DFT results

According to r2SCAN, the V_Ti–I complex in tetragonal dititanium nitride (space group P42/mnm) (I environment: 8 Ti + 2 N, off-lattice host N) has a minimum I-Ti distance of 2.62 angstrom, a minimum I-N distance of 2.63 angstrom, an I–vacancy distance (vacancy on the nearest ideal Ti site) of 0.65 angstrom and a d(I–nearest vacant N site) of 1.5 angstrom.